{"compound": "orthorhombic lanthanum chromium oxide", "method": "Boltzmann equation in r2SCAN+U", "off-diagonal share of the phonon thermal conductivity at 600 K in an r2SCAN+U BTE calculation [%]": 18.56, "average phonon linewidth-to-frequency ratio at 600 K from the Boltzmann transport equation with r2SCAN+U [%]": 4.19}
{"compound": "Ruddlesden-Popper Sr3Fe2O6", "space_group": "I4/mmm", "method": "Boltzmann equation in r2SCAN+U", "off-diagonal share of the phonon thermal conductivity at 600 K in an r2SCAN+U BTE calculation [%]": 20.89, "average phonon linewidth-to-frequency ratio at 600 K from the Boltzmann transport equation with r2SCAN+U [%]": 6.54}
{"compound": "Nd3FeO6", "space_group": "Cmc21", "method": "Boltzmann equation in r2SCAN+U", "off-diagonal share of the phonon thermal conductivity at 600 K in an r2SCAN+U BTE calculation [%]": 22.22, "average phonon linewidth-to-frequency ratio at 600 K from the Boltzmann transport equation with r2SCAN+U [%]": 4.78}
{"compound": "magnesium dititanate", "space_group": "C2/c", "method": "Boltzmann equation in r2SCAN+U", "off-diagonal share of the phonon thermal conductivity at 600 K in an r2SCAN+U BTE calculation [%]": 26.20, "r2SCAN+U Boltzmann-transport phonon thermal conductivity anisotropy factor (highest/lowest direction) at T = 600 K": 1.20, "κ_lat along the lowest-conductivity axis (T = 600 K, BTE, r²SCAN+U) [W/mK]": 3.91, "average phonon linewidth-to-frequency ratio at 600 K from the Boltzmann transport equation with r2SCAN+U [%]": 5.21, "average lattice thermal conductivity at 600 K (r2SCAN+U) [W/mK]": 4.21}